Pd₃AuTe₆ (R3) / r2SCAN+rVV10 / ρ × λ (worst axis) 22.7 ×10⁻¹⁶ Ω m²
Ca₂PuIr₂ (Immm) / DFT-r2SCAN / ρ × λ (worst axis) 112 ×10⁻¹⁶ Ω m²
Sc5Pd6Cu (Immm) / DFT-r2SCAN / ρ × λ (worst axis) 11.8 ×10⁻¹⁶ Ω m²
Ca₂Pd₂Zn₁₅ (R3̄m) / DFT-r2SCAN / ρ × λ (worst axis) 22.0 ×10⁻¹⁶ Ω m²
La4AgTe2Se (P2/m) / r2SCAN+rVV10 / ρ × λ (worst axis) 39.0 ×10⁻¹⁶ Ω m² / transport spin polarisation -10 %
La₄ZnGa₂ (R3̄m) / DFT-r2SCAN / ρ × λ (worst axis) 23.6 ×10⁻¹⁶ Ω m²
Ag2InGa (R3m) / DFT-r2SCAN / ρ × λ (worst axis) 11.5 ×10⁻¹⁶ Ω m²
CuSi₂P₃ (Imm2) / DFT-r2SCAN / ρ × λ (worst axis) 809 ×10⁻¹⁶ Ω m²
Fe₃GaAs (P6̄m2) / DFT-r2SCAN / ρ × λ (worst axis) 15.6 ×10⁻¹⁶ Ω m² / transport spin polarisation 71 %
La₅Au₂O₂ (Fmmm) / r2SCAN+rVV10 / ρ × λ (worst axis) 72.1 ×10⁻¹⁶ Ω m² / transport spin polarisation -19 %
NiTi₃Te₆ (R3̄) / DFT-r2SCAN / ρ × λ (worst axis) 52.4 ×10⁻¹⁶ Ω m² / transport spin polarisation -15 %
Sr₄GaSn (C2/c) / DFT-r2SCAN / ρ × λ (worst axis) 239 ×10⁻¹⁶ Ω m²